Calculated properties

A neutral vacant Ti site in Ti2GeN (space group R-3m) (supercell size: 28 atoms) was studied in r2SCAN+rVV10, where its density of states within about 0.4 eV of the Fermi level equals 0.552 states/eV per atom.
Within GGA-PBEsol, Ti on the Cr site in Cr2Pd9Zn (space group P4/mmm) (1 in every 8 substituted) (remark: not the ground state) is found to have a density of states within about 0.4 eV of the Fermi level of 1.100 states/eV per atom, a spin polarisation near the Fermi level of 36.68 %, a net spin moment of the cell of 17.3 μB and a largest spin moment on one atom of 2.804 μB.
Vanadium on the W site in Hf2Ta2WC5 (space group R-3m) (1 in every 4 substituted) was studied in GGA-PBEsol, where its density of states within about 0.4 eV of the Fermi level equals 0.292 states/eV per atom.
A neutral Ti interstitial in Ti3InN2 (space group P63/mmc) (48-atom cell) was studied in HSE12, where its density of states within about 0.4 eV of the Fermi level equals 0.357 states/eV per atom.
Within GAM, a neutral Ca-on-Hf antisite in CaHfCu4Al2 (space group P-6m2) (supercell size: 32 atoms) is found to have a density of states within about 0.4 eV of the Fermi level of 0.456 states/eV per atom.
CoNi2RuCu3 (space group Imm2) was studied in GGA-PBEsol, where its density of states within about 0.4 eV of the Fermi level equals 1.130 states/eV per atom, its spin polarisation near the Fermi level equals -36.24 %, its largest spin moment on one atom equals 1.629 μB and its energy of mixing from CoNi3Cu3 and CoRu3Cu3 in the Imm2 structure equals 58.32 meV/atom.
Within r²SCAN, HfZr2Ti5N4 (space group Pmm2) is found to have a density of states within about 0.4 eV of the Fermi level of 0.484 states/eV per atom.
Au5Ag4In2 (space group Pbam) was studied in EV93, where its density of states within about 0.4 eV of the Fermi level equals 0.286 states/eV per atom.
ZrTaMo14 (space group Cmmm) was studied in r2SCAN+SOC, where its density of states within about 0.4 eV of the Fermi level equals 0.523 states/eV per atom.
Au on the Ag site (14-fold site) in Ag4Zn3 (space group P6/mmm) (6.25% Au doping) was studied in r²SCAN (remark: doubtful: the cells may differ in a second way, such as a distortion that only some of them made, so their differences needn't come from the stated change), where its density of states within about 0.4 eV of the Fermi level equals 0.296 states/eV per atom.
Within DFT-LDA, a neutral Zr-on-Sb antisite in Zr10AlSnSb4 (space group C2) (32-atom cell) is found to have a density of states within about 0.4 eV of the Fermi level of 0.825 states/eV per atom.
Within r2SCAN+D3(BJ), a neutral Sn-on-Mo antisite in MoSn5 (space group I4/mcm) (supercell size: 24 atoms) is found to have a density of states within about 0.4 eV of the Fermi level of 0.408 states/eV per atom.
Within mBEEF, Ca2NiAuN (space group P4/mmm) is found to have a density of states within about 0.4 eV of the Fermi level of 0.464 states/eV per atom.
Y2ScAg (space group P4/mmm) was studied in GGA-PBEsol, where its density of states within about 0.4 eV of the Fermi level equals 1.405 states/eV per atom.
Within optPBE-vdW, La on the Yb site in YbRhIn5 (space group P4/mmm) (1 in every 4 substituted) (remark: doubtful) is found to have a density of states within about 0.4 eV of the Fermi level of 0.396 states/eV per atom.
Within SOGGA11, Al on the Co site in cobalt distannide (CoSn2) (space group I4/mcm) (1 in every 8 substituted) is found to have a density of states within about 0.4 eV of the Fermi level of 0.543 states/eV per atom.